DFT results

Compound; Symmetry; Case; Theory; Remark; Result
amorphous indium gallium zinc oxide with an atomic ratio of In:Ga:Zn = 2:3:1; -; "O atom (bonded to 1 In, 1 Ga and 1 Zn; 3.01 Å from the defect) at an O vacancy holding one H (charge -1; as H on metal; the missing O was bonded to 1 In, 2 Ga and 1 Zn; nearest metals Zn at 1.5 Å, Ga at 1.8 Å, Ga at 2.1 Å, Zn at 2.6 Å and In at 3.6 Å)"; LAK on r²SCAN geometries; "such values missed their lab check; a learned potential made the glass; metals trap two of the electrons, and in HSE06 such forms are almost never as stable as charge +1; the sign means little, as η is near 1"; C_Q(¹⁷O) 4.12 MHz
cubic AlMo3; Pm-3n; unsupported 0.46-nm-thick nanosheet with (111) faces, made, 7 atomic layers, Al-terminated on both sides, T = 300 K, transport along [1-21]; PBEsol + non-self-consistent spin-orbit coupling on rescaled r²SCAN geometries; not checked against measurements; "ballistic conductance per width G/W at -0.2 eV relative to the Fermi level 1.15 G₀/nm; ballistic conductance per width G/W at -0.1 eV relative to the Fermi level 2.05 G₀/nm; ballistic conductance per width G/W at +0.1 eV relative to the Fermi level 2.35 G₀/nm; ballistic conductance per width G/W at +0.2 eV relative to the Fermi level 2.38 G₀/nm"
the gas-phase ion-pair formation e⁻ + AsEt2 → AsEt⁻ + C2H5⁺ + e⁻; -; -; r²SCAN-D4//ωB97X-D3(BJ); not checked against measurements; 0 K thermochemical threshold energy 9.76 eV
clean Pt(111) surface; -; full inhibitor layer of butylphosphonic acid (bound by BuPO3H2 → PC4H10O3* + ½ H2), inhibitor coverage 4.8 nm⁻² (molecules), 1.67 nm² cell; RPBE//r²SCAN+rVV10; "r2SCAN+rVV10 missed its lab check on layers' densities and losses; the full layer is bonded otherwise than a lone molecule"; "mean ΔEr per molecule 0.64 eV; energy change on re-adsorption of the most loosely bound inhibitor molecule 1.42 eV"
substrate-free HfO2 film 3 cation layers thick, cut parallel to the (201) plane of the antipolar Pbca crystal; -; orientation given in the axes of a 10.0 × 5.2 × 5.0 Å cell, both faces clean; PBEsol on r²SCAN+rVV10 geometries; "not checked against measurements; the film left that phase as it relaxed, and what it became depends on the search"; "surface excess energy per unit area relative to the parent crystal, averaged over both sides 1.434 J m⁻²; relative energy with the bulk monoclinic (P21/c) phase set to zero 1145.6 meV per cation; absolute electrostatic potential energy difference between the vacuum regions on either side of the slab 0.00 eV"
single Nb atom on suspended single-layer 1T-HfSe2 with one V_Se in the top face; -; -; RPBE on r²SCAN+rVV10 geometries; "not checked against measurements; may not be converged"; "Eb(top→bottom) through the sheet, referenced to the landing site 1.70 eV; Eb(bottom→top) through the sheet, referenced to the landing site 2.03 eV"
the aqueous conversion of [Sn(C3H4N2)(OH)(H2O)2]⁺ (distorted seesaw, singlet, ligand bound by 1 ring N, protonated at ring N) to [Sn(C3H4N2)(OH)(H2O)]⁺ (trigonal pyramidal, singlet, ligand bound by 1 ring N, protonated at ring N); -; "balanced by liquid water; ligand, in any protonation state: pyrazole"; ωB97M-V/SMD//B3LYP-D4 with no outer waters; not checked against measurements; standard free energy change ΔG° at 25 °C -4.3 kJ/mol
one adsorbed Ir atom at a B-type step (triangular microfacet) of Ir(111) with an alternating Ir–Ge step edge; -; -; DFT-PBEsol; "the adatom is metastable, as it's lower once it enters or rearranges the surface; the added element's arrangement is assumed"; energy change on moving from the terrace to the foot of the step -1.167 eV
Ti(OH)3-OTi(OH)3 + NH2OH(aq) (Ti–O cleavage, attack via the etchant's O, TiO2 cluster model); -; adduct-free direct pathway, 1 M etchant, 3 added explicit waters; r²SCAN-D4/SMD//B3LYP-D4; "this method missed its lab check; the change with temperature is unreliable; rough, as its top isn't a saddle; a lower path may exist; the metal has fewer neighbors than in many solids, so may react far more easily than its film; the metal may hold too few waters; ωB97M-V's barriers on metals are below measured ones; forms with a further bridge, which can be much lower, were left out"; log10 of the reaction rate per bond in 1/s from the Eyring equation at 80 °C with 1 M etchant 6.9
magnesium-doped tetragonal ZrO2 (space group P42/nmc) with Mg on 3.12% of its cation sites and compensating vacancies on 1.56% of its O sites; -; epitaxial constraint: polar phase (001), biaxial strain 0%, orientation of lowest energy for this phase, 1 SQS, Zr31MgO63; HSE06 on r²SCAN+rVV10 geometries; not checked against measurements; "top of the occupied states relative to that of the polar orthorhombic Pca2_1 film, anion-aligned -0.12 eV; conduction-band-minimum shift from the polar Pca21 film's value, anion-aligned 0.33 eV"
the (10-13)[1-210] symmetric tilt grain boundary in hcp Zr; -; -; DFT-r2SCAN; "not checked against measurements; r2SCAN puts another bulk phase lower"; work of separation relative to the crystal's relaxed free surfaces 3.41 J m⁻²
a 5-layer stack of WSe2 in AbA BcB CaC AbA BaB stacking; -; sites lettered from the bottom, anions in capitals; DFT (LDA); not checked against measurements; "vertical distance between the adjacent surface atomic planes of layers 1 and 2, counted from the bottom 3.080 angstrom; vertical distance between the adjacent surface atomic planes of layers 2 and 3, counted from the bottom 3.087 angstrom; vertical distance between the adjacent surface atomic planes of layers 3 and 4, counted from the bottom 3.087 angstrom; vertical distance between the adjacent surface atomic planes of layers 4 and 5, counted from the bottom 3.064 angstrom"
amorphous indium gallium zinc oxide with an atomic ratio of In:Ga:Zn = 1:1:2; -; O atom (neighbours Zn at 2.03 Å (which has 4 O), Zn at 2.11 Å (4 O), In at 2.11 Å (6 O), In at 2.32 Å (6 O)), non-defective cell, melt-quench realization 4, spectrum broadened by 1 eV, photon energies calibrated using the experimental ZnO peak; r²SCAN with half a core hole; "such values missed their lab check; a learned potential made the glass"; "O K-edge absorption onset at a cross section of 0.25 Mb 531.32 eV; centre of gravity of the oxygen K-edge X-ray absorption spectrum over 528–548 eV 538.27 eV; 1st peak energy in O K-XANES (of 4 peaks) 533.4 eV; O K-edge XAS peak position (peak 2 of 4) 537.1 eV; photon energy at the 3rd of 4 O K-edge absorption maxima 539.7 eV; oxygen K-edge absorption peak energy (4th of 4 peaks) 545.2 eV"
H-covered Si(111); -; "reaction Si3H8(g) + H* → Si2H5* + SiH4(g) (exchange with a surface group; the molecule's Si atom gives one of its own H atoms to the leaving group, and takes the surface's) at a surface Si atom, 1.15 nm² cell"; r²SCAN+rVV10; its k-points omit Γ, so the gap may be too wide; "highest occupied orbital energy E_HOMO of the unreacted slab (vacuum level at zero) -5.00 eV; vacuum-aligned lowest empty level of the slab before the surface reaction -3.74 eV; highest occupied level of the slab relative to the vacuum level after the reaction and removal of any gaseous product -5.00 eV; vacuum-referenced LUMO level of the slab after the step and desorption of any gaseous product -3.73 eV"
zinc-blende SiGe; -; interstitial Sb (Sb_i) diffusion, an ordered alloy, path: the lowest for long-range travel within one plane, charge -1; DFT-HSE06; "a rival form or path lies close; not checked against measurements"; "pressure derivative of the migration barrier, dE_m/dP 2.7 Å³; dE_m/dε for in-plane biaxial strain, (001) plane (ε > 0 in tension, min. over orientations) -128 meV/%; dE_m/dε for in-plane biaxial strain, (001) plane (ε > 0 in tension, max. over orientations) 92 meV/%; (∂Em/∂ε)_min over orientations, uniaxial stress along [110], tension positive -96 meV/%; max. dE_m/dε over orientations (uniaxial stress ∥ [110], tensile ε > 0) 57 meV/%"
[Zn(C2H5O7P2)(H2O)4]− in water; -; "octahedral, singlet, ligand bound by 2 phosphoryl O, protonated at alcohol O and phosphoryl O; ligand, in any protonation state: 1-hydroxyethane-1,1-diphosphonate"; ωB97M-V/SMD//B3LYP-D4 with no outer waters; -; "highest occupied MO energy -9.288 eV; E(LUMO) (may correspond to a diffuse state) 0.521 eV; continuum solvation energy -440.5 kJ/mol; dipole moment about the center of mass 19.95 D"
non-crystalline Ga-Zn oxide of metal composition Ga:Zn = 5:1; -; O atom (bonded to 3 Ga and 1 Zn at 1.95 to 2.25 Å), quenched, defect-free, sample ID 1; HSE06 on r²SCAN geometries; "such values missed their lab check; a learned potential made the glass; the sign means little, as η is near 1"; C_Q(¹⁷O) -2.78 MHz
Si-Cl cleavage in Si(SiH3)3-Cl by F⁻ (halogen-etched Si cluster model, aqueous); -; 1 further explicit water, etchant at 1 mol/L, associative path; PBE0-D3(BJ)/SMD//B3LYP-D4; "this method missed its lab check; no saddle was found, so a constrained structure stands in for it; with so few waters the separated reactants lie too high, so the etchant seems too reactive"; "free energy of the Si–F bond-forming transition state TS1 relative to the isolated reactants at 25 °C 30.1 kJ/mol; G_rel(TS2) at 25 °C (Si–Cl bond rupture, isolated reactants = 0) -13.7 kJ/mol"
intergranular diffusion of Al along the Σ5 (310)[001] symmetrical tilt boundary in fcc Cu; -; -; DFT-PBEsol; the same calculation in r2SCAN missed its lab check; Arrhenius activation energy for diffusion along [001], including any point-defect formation term 0.94 eV
O-atom loss on electron ionization of gaseous OsO3 (products: OsO2⁺ + O + 2 e⁻); -; -; B2GP-PLYP-D3(BJ)//ωB97X-D3(BJ); not checked against measurements; 0 K thermochemical threshold energy 16.17 eV
C_Si in TaSi2(10-12) (Si-terminated, top-plane site); -; -; rev-vdW-DF2; this method missed its lab check on pure metals; "ΔE_sub for C replacing Si, with μ(C) = E(CH4, gas) − 2 E(H2, gas) and μ(Si) = E(solid Si) per atom 3.20 eV; ΔE_seg (this site minus the equivalent site at 4.2 Å depth) -0.89 eV"
zinc-doped tetragonal ZrO2 (space group P42/nmc) with Zn on 6.25% of its cation sites and compensating vacancies on 3.12% of its O sites; -; fully relaxed, single Zr30Zn2O62 SQS; DFT-HSE06; the same calculation in r2SCAN+rVV10 missed its lab check; "orientationally averaged static dielectric constant, clamped cell 41.1; lowest eigenvalue of the clamped static dielectric tensor 20.1; intermediate principal static dielectric constant at constant strain 45.9; largest principal static dielectric constant at fixed strain 57.2"
otherwise hydrogen-covered Si0.75Ge0.25(001)-(2×1) surface, epitaxially strained to the Si lattice parameter (−1.0%); -; reaction Si2H6(g) → SiH3* + SiH3* (dissociative adsorption) at the two atoms of one dimer (bare Ge and bare Ge), cell cross-section 2.36 nm² parallel to the surface; r²SCAN+rVV10; one random arrangement of the alloy; "zero-point vibrational energy (ZPVE) correction to the barrier height, measured from the adsorbed state 0.02 eV; zero-point energy correction to the transition-state energy relative to the separated reactants 0.04 eV; zero-point correction to E_ads before reaction 0.02 eV; zero-point energy correction to the reaction energy from the separated reactants to the product 0.04 eV"
gas-phase reaction GeMe2(OH)2 → GeMe(OH)2 + Me; -; -; a collision-limit estimate on CCSD(T)//PBE0-D3(BJ); not checked against measurements; "log10 of an upper bound on the high-pressure rate constant in s⁻¹ at 200 °C -18.9; log10 of an upper bound on the high-pressure rate constant in s⁻¹ at 300 °C -12.3; log10 of an upper bound on the high-pressure rate constant in s⁻¹ at 400 °C -7.7"